Computed values

With DFT (r2SCAN), we obtain for a sheet of SnSSe [P3m1] (2 layers) an electron affinity of 5.18 eV.
With PBE+D4, we obtain for a sheet of tolbachite (CuCl2) [C2/m] (2 layers) an electron affinity of 6.03 eV.
Calculations on a sheet of ordered In0.5Ga0.5S [P-3m1] (3 layers) with r2SCAN+D3(BJ) (remark: doubtful) yield an electron affinity of 4.23 eV.
With DFT (PBE), we obtain for the (0 1 0) surface of M'-yttrium tantalate (16.6 Å film) an electron affinity of 3.43 eV.
Calculations on a sheet of TaReS4 [Pm] (3 layers) with HSEsol (remark: doubtful) yield an electron affinity of 4.49 eV.
With DFT (r2SCAN), we obtain for a sheet of BiSbTe3 [R3m] (1 layer) (remark: doubtful) an electron affinity of 4.12 eV.
With DFT (PBE), we obtain for the (0 0 1) surface of reidite (zirconium silicate) [I4_1/a] (8.0 Å film) an electron affinity of 3.37 eV.
With DFT (PBEsol), we obtain for the (1 0 1) surface of ordered Ba0.5Sr0.5Cl2 [P4/mmm] (16.3 Å film) an electron affinity of 2.01 eV.
With PBE+D3, we obtain for the (0 1 0) surface of ordered Ga0.5Al0.5N [Cm] (7.9 Å film) an electron affinity of 3.45 eV.
Calculations on a sheet of Bi2InSbTe6 [Cm] (2 layers) with r2SCAN+D3(BJ) (remark: doubtful) yield an electron affinity of 4.48 eV.
With r2SCAN+D3(BJ), we obtain for a sheet of lithium hydroxide [P4/nmm] (2 layers) an electron affinity of 0.64 eV.
Calculations on the As_{S} defect in a sheet of ordered AlSe0.5S0.5 (1 in 8) with DFT (LDA) yield an electron affinity of 5.27 eV.
Calculations on a sheet of ordered InSe0.5S0.5 [P6_3mc] (3 layers) with HSE06@PBE (remark: doubtful) yield an electron affinity of 4.79 eV.
With WC, we obtain for a sheet of W2MoS6 [Cm] (2 layers) (remark: doubtful) an electron affinity of 4.08 eV.
With DFT (LDA), we obtain for a sheet of Mo3S4Se2 [Cm] (1 layer) (remark: doubtful) an electron affinity of 4.35 eV.
Calculations on a sheet of AlB3N4 with DFT (LDA) yield an electron affinity of 1.71 eV.